First-principles data

We ran DFT (LDA) on Ni [Fm-3m] and found that its θD from elastic constants is 529.9 K. Experiment gives it a Debye temperature of 450 K (fcc).
When monoclinic hafnium oxide [P2_1/c, no. 14] (-3% uniaxial strain along [100]) is calculated with DFT-PBE, the strain energy is 7.676 meV/atom and the axial stress under uniaxial loading (tensile positive) is -6.515 GPa.
We ran PET-OMat-S+D3(BJ) (machine-learned potential) on selenium (Se) [P3_121, no. 152] (+2% biaxial strain in the (0001) plane) and found that its strain energy is 1.826 meV/atom and its mean biaxial stress (tension positive) is 0.576 GPa.
When Ca2TiSnO6 [P4/mmm] (at 6 GPa) is calculated with GLLB-SC, the calculated band gap Eg is 4.16 eV.
When InGa2As3 [P6_3mc, no. 186] is calculated with SevenNet-l3i5+D3(BJ) (machine-learned potential), the elastic modulus C44 is 21.24 GPa, the Poisson's ratio (Voigt–Reuss–Hill average) is 0.307, the calculated Vickers hardness (empirical relation) is 3.752 GPa, the speed of sound (longitudinal, polycrystalline) is 4.088 km s⁻¹, the shear sound speed (polycrystalline) is 2.156 km s⁻¹ and the θD from elastic constants is 246.1 K.
When AlBN2 [Pmma, no. 51] (at 3 GPa) is calculated with rev-vdW-DF2 (remark: without LO-TO splitting), the highest Γ-point phonon frequency is 1269 1/cm.
We ran DFT (r2SCAN) on Sn3Si5 [P-43m, no. 215] (on the lattice of Si5Ge3) and found that its calculated minimum direct band gap is 0.515 eV.
When RbMn2AsSe [I-4m2, no. 119] is calculated with DFT-PBEsol (remark: not the ground state), the ΔEf is 0.01 eV/atom.
When Ba2SnPbO6 [Fm-3m, no. 225] (+2% biaxial strain in the (001) plane) is calculated with DFT (r2SCAN), the strain energy is 9.503 meV/atom and the mean biaxial stress (tension positive) is 5.214 GPa.
We ran revTPSS on Mg4SnSiO8 [P3m1, no. 156] (+0.5% uniaxial strain along [0001]) and found that its cell volume per atom is 11.4 Å^3/atom.
When M′-type neodymium tantalate is calculated with DFT-PBEsol, the net magnetic moment μ is 0.50 Bohr magnetons per atom.
When GeSi7C8 [R3m, no. 160] (+1.6% biaxial strain in the (0001) plane) is calculated with r2SCAN+rVV10, the effective mass of electrons is 0.43 m₀.
When ScCdInO4 [R3m, no. 160] is calculated with DFT-PBEsol (remark: without LO-TO splitting), the highest Γ-point phonon frequency is 575 1/cm.
We ran r2SCANh on Cu2InGaO4 [P-3m1, no. 164] and found that its calculated minimum direct band gap is 2.301 eV.
We ran DFT-PBEsol on Cu3TaSe2S2 [Cmm2, no. 35] (+1% biaxial strain in the (001) plane) and found that its longest Se–X distance (X = first-shell neighbor) is 2.474 angstrom and its (001) out-of-plane strain is -0.304 %.
When AgNiVF6 [P321, no. 150] is calculated with PBE+U, the ΔEf is -2.40 eV/atom.